Calculated properties

Hf3ZrCr2Mn6 (R3m, rhombohedral) by SevenNet-0 (machine-learned potential) => V/N 14.4 Å3/atom